DFT results

Task: estimate the RPBE on rescaled r2SCAN geometries result for the Al-Si complex formed by replacing two Cu atoms with one Al and one Si in cubic Cu in Fm-3m (periodic simulation cell of 108 sites) (remark: the same calculation in r2SCAN missed its lab check on indium's pairs in Cu and Ag; may not be converged with the k-mesh).
Answer: binding energy (of the most stable configuration found, positive if they attract) 0.006 eV